DFT results

| Compound | Space group | System | Functional | Remark | Result |
|---|---|---|---|---|---|
| ordered Sn<sub>0.2</sub>Ge<sub>0.4</sub>Si<sub>0.4</sub> | R3m | - | GFN1-xTB (tight binding) | - | lowest zone-center optical phonon frequency (negative if imaginary) 27.11 cm^-1 |
| Pb<sub>2</sub>ZrSnO<sub>6</sub> (lead zirconium tin oxide) | Amm2 | - | r2SCAN | doubtful | shortest O nearest-neighbour distance 2.018 Å |
| GaSb (gallium(III) antimonide) | - | +1.5% equibiaxial strain in (001) | PBEsol | - | E(ε) − E(0) 2.789 meV atom⁻¹ |
| ScGaSb2 | P3m1 | on the lattice of AlGaSb2 | HSE06 | - | calculated smallest direct gap 1.451 eV |